DFT results

Within rev-vdW-DF2//r2SCAN+rVV10, CO2 adsorbed on the amorphous SiO2 surface carrying 4.1 OH per square nanometre (coverage 0.69 per nm², intact) (remark: the same calculation in r2SCAN+rVV10 missed its lab check; one small patch, and a learned potential made the glass; the surface is metastable, as it has a lower form; at best metastable, as a reacted form is lower in r2SCAN+rVV10) is found to have a binding energy to the surface (negative if bound) of -0.35 eV.